First-principles data

chalcopyrite zinc silicon arsenide in I-42d, (102) face | r²SCAN | surface formation energy: 0.81 J/m^2